First-principles data

## (100)-oriented Mg2InBi surface in Pmmn, 10.6 Å film
PET-OMAD-S (machine-learned potential) results
remark: doubtful: the cells may differ in a second way, such as a distortion that only some of them made, so their differences needn't come from the stated change
surface energy: 0.36 J/m2

## BaMgAuSiGe in C2221
MS2 results
remark: doubtful: it includes the strain energy of another functional's geometry
energy of formation: -0.48 eV/atom

## LiLuS2 in R-3m, P_S, 1 in 14
HSE results
remark: doubtful: it includes the strain energy of another functional's geometry
substitution energy: 3.39 eV

## (110)-oriented HfSnS3Se surface in Imm2, 10.4 Å film
HSE12s results
remark: doubtful: it includes the strain energy of another functional's geometry
surface energy: 0.37 J/m2

## Sr2InAs2 in Cc, neutral As_In, 30-atom cell, from the pure elements
HSE results
remark: doubtful: it includes the strain energy of another functional's geometry
defect formation energy: 0.13 eV

## YbFe2 in P63/mmc, Co_Fe (site 1 of 2), 4.17% Co
r²SCAN results
remark: 4f moments left out
density of states within about 0.4 eV of the Fermi level: 0.924 states/eV per atom
spin polarisation near the Fermi level: -62.40 %
net spin moment of the cell: 51.87 μB
largest spin moment on one atom: 2.425 μB

## LaRuFeP2 in I-4m2
mTASK results
density of states within about 0.2 eV of the Fermi level: 0.562 states/eV per atom

## SnGe4Si in P3m1, As_Ge (next to 1 Si and 3 Sn), 1 in 16
WC results
calculated gap between filled and empty levels: 0.000 eV

## Pb6S5 in C2/m
GGA-PBEsol results
elastic Debye temperature: 172.9 K

## Li4SO3H4 in Pm
r²SCAN results
hole mass (harmonic mean over directions): 1.234 m_e

## In6GaSb7 in C2/m, Hg_In (site 1 of 3), 1 in 18
LDA results
remark: doubtful: it includes the strain energy of another functional's geometry
substitution energy: 0.26 eV

## InAl3AsSb3 in P1, neutral As_Al (site 1 of 3), 32-atom cell
LDA results
calculated gap between filled and empty levels: 0.096 eV

## Ge3SiC4 in P-6m2, neutral V_Si, 32-atom cell, from the pure elements
r2SCAN+rVV10 results
defect formation energy: 7.95 eV

## CaRuP in P4/nmm
LDA results
density of states within about 0.2 eV of the Fermi level: 0.676 states/eV per atom

## Li2SrSnSe4 in I-42m
r²SCAN results
lattice constant a: 7.041 Å
lattice constant c: 8.297 Å

## Nb2CSb in R-3m, Sn_Sb, 1 in 13
r²SCAN results
remark: doubtful
substitution energy: 0.12 eV